Simulation summary

Within r²SCAN+rVV10, a short-circuited capacitor of tetragonal P4mm KNbO3(001) with Rh-terminated RhAl(001) electrodes (16 cation planes thick, ending in NbO2 below and KO above, CsCl-type RhAl strained to fit the film, abrupt single-domain model, polarized toward the top interface, reached by spontaneous reversal from the opposite polarity) (remark: not checked against measurements; the electrode is strained by up to 5.6%; sensitive to the k-mesh; carriers spilled into the film in r2SCAN+rVV10, so barriers and fields reflect a pinned band edge, not the interface) is found to have a dielectric displacement at the film centre of 35.1 μC cm⁻².